Simulation summary

Crystal, Case, Method, Remark, Mean energy of the minority-spin Ce f level in the conduction band (above the valence band edge) [eV], Bottom of the minority-spin Ce f level in the conduction band (above the valence band edge) [eV], Top of the minority-spin Ce f level in the conduction band (above the valence band edge) [eV], Filling of the minority-spin Ce f level in the conduction band [%], Share on Ce of the minority-spin Ce f level in the conduction band [%]
α-Ga2O3 (R-3c) with Ce on 6.25% of the Ga sites (2.6×10²¹ cm⁻³), "periodic array of neutral dopants, at the undoped r2SCAN lattice, no spin-orbit coupling", TASK on r²SCAN geometries, "not checked against measurements; dopant states pin the Fermi level, so the carrier count is an estimate; the valence band edge is ill-defined", 6.90, 6.63, 7.43, 0.0, 91